Calculated properties

Within HSE06, Mg4Au3As (R-3m) (remark: doubtful: it includes the strain energy of another functional's geometry) is found to have a heat of formation of -0.5 eV atom⁻¹. In3Ga2N2Sb3 (C2) was studied in r2SCAN, where its heat of formation equals -0.1 eV atom⁻¹. Within PBEsol, Pt6Ag3AuCu4 (P1) is found to have a heat of formation of 0.0 eV atom⁻¹. Within PET-OMat-S (machine-learned potential), Al3InPAsSb2 (Amm2) is found to have a heat of formation of -0.2 eV atom⁻¹. Within MACE-MPA-0 (machine-learned potential), WMoC (P-3m1) is found to have a heat of formation of 0.0 eV atom⁻¹. TiCoSi (Pnma) was studied in OFR2 (remark: doubtful: it includes the strain energy of another functional's geometry), where its heat of formation equals -0.8 eV atom⁻¹. Within rVV10, TaS5 (P21/m) is found to have a heat of formation of -0.6 eV atom⁻¹. NbMoW4CN5 (Pm) was studied in r2SCAN, where its heat of formation equals -0.4 eV atom⁻¹. AgAu3Cu2Ga4 (Amm2) was studied in r2SCAN, where its heat of formation equals 0.0 eV atom⁻¹. Mn2Fe7Co (P1) was studied in MACE-MPA-0 (machine-learned potential), where its heat of formation equals 0.0 eV atom⁻¹. Within PET-OMAD-S+D3(BJ) (machine-learned potential), Al4GaP2As3 (Cm) is found to have a heat of formation of -0.4 eV atom⁻¹. Within BEEF-vdW, Ag3Pt2Cu3 (C2/m) is found to have a heat of formation of 0.0 eV atom⁻¹. Tl2ZnF4 (I4/mmm) was studied in PBEsol, where its heat of formation equals -2.0 eV atom⁻¹. Within HSE06, Ba2LaRuS6 (Fm-3m) (remark: not the ground state; doubtful: it includes the strain energy of another functional's geometry) is found to have a heat of formation of -1.4 eV atom⁻¹. Within r2SCAN+SOC, Mg5Pt3 (I4/mcm) (remark: doubtful: it includes the strain energy of another functional's geometry) is found to have a heat of formation of -0.7 eV atom⁻¹. Within r2SCAN, KLi2As (R-3m) is found to have a heat of formation of -0.7 eV atom⁻¹. Within r2SCAN-L, a two-dimensional crystal of Nb2Se (P4/nmm) (layer count 1) (remark: doubtful: it includes the strain energy of another functional's geometry) is found to have a heat of formation of -0.6 eV atom⁻¹. Zr8C3N2 (C2/m) was studied in LDA (remark: doubtful: it includes the strain energy of another functional's geometry), where its heat of formation equals -1.3 eV atom⁻¹. Hf2Zr4CO2 (C2/m) was studied in r2SCAN, where its heat of formation equals -1.5 eV atom⁻¹. Sc2ZrNi4Si4 (Immm) was studied in rSCAN (remark: doubtful: it includes the strain energy of another functional's geometry), where its heat of formation equals -0.9 eV atom⁻¹. ZrPtAl (P-62m) was studied in PET-OMAD-S (machine-learned potential), where its heat of formation equals -1.1 eV atom⁻¹. RbCuCl3 (I4/mmm) was studied in r2SCAN, where its heat of formation equals -1.4 eV atom⁻¹. Within r2SCAN, SnPb7S2Se4Te2 (I4/mmm) is found to have a heat of formation of -0.6 eV atom⁻¹. GaAlS2Se (Cmc21) was studied in LDA (remark: doubtful: it includes the strain energy of another functional's geometry), where its heat of formation equals -0.8 eV atom⁻¹. Within PET-OMAD-S (machine-learned potential), Zr2Ta3C5 (R-3m) is found to have a heat of formation of -0.9 eV atom⁻¹. Within PBEsol, a sheet of In8Te5SeS2 is found to have a heat of formation of -0.3 eV atom⁻¹. Within r2SCAN, TaMoRuCoRh4 (Amm2) is found to have a heat of formation of -0.3 eV atom⁻¹. Experiment gives Ag2S (alpha orthorhombic, P21/c) a formation enthalpy of -32.59 kJ/mol. Ag2S (silver sulfide) (P212121) was studied in PET-OMAD-S (machine-learned potential), where its heat of formation equals 0.0 eV atom⁻¹. Ca3LaNi8 (R3m) was studied in TM (remark: doubtful: it includes the strain energy of another functional's geometry), where its heat of formation equals -0.1 eV atom⁻¹. Hg2ZnSTe2 (Cm) was studied in HSE06, where its heat of formation equals -0.4 eV atom⁻¹. Within PBEsol, UPTe (I4/mmm) is found to have a heat of formation of -0.7 eV atom⁻¹. Within r2SCAN+rVV10, NbTi2Te5Se (Cm) is found to have a heat of formation of -0.8 eV atom⁻¹.